Computed values

[HSE06@PBE] CdBr2, sheet, two layers, parallel, Br over Br: calculated band gap = 4.24 eV
[GGA-PBEsol] Sr2Ni4GaGe (#25), 1 + 1 superlattice: energy of formation = -0.39 eV per atom